Task: estimate the r2SCAN on HSE06 geometries result for a N_B-H_i pair in h-boron nitride (space group #194) (at the measured lattice, charge 0, spin 1/2, about Cs symmetry, nucleus: B with 3 N at 1.42 to 1.46 Å, 2.92 Å from the atom with the most spin, mean of 2 alike) (remark: in a test radical the isotropic part was over 25% off the all-electron value).
Answer: isotropic ¹¹B hyperfine coupling a -0.11 MHz and axial ¹¹B hyperfine coupling b (A∥ = a + 2b) 0.76 MHz